Q: What does HSE06 on r2SCAN geometries give for a Ga atom (bonded to 5 O; to 4 O without the defect; 2.43 Å from the defect) at interstitial H (charge -1; as a hydroxyl; nearest metals Ga at 2.4 Å, Zn at 2.5 Å, Zn at 2.5 Å, Zn at 2.9 Å and Ga at 3.1 Å) in low-density non-crystalline InGaZnO4 (mass density 5.53 g/cm³) (remark: such values missed their lab check; a learned potential made the glass; it may ionize in a larger cell; metals trap two of the electrons, and in HSE06 such forms are almost never as stable as charge +1; includes a lasting rearrangement of the glass)?
A: The NQCC C_Q for Ga-71 is 18.9 MHz.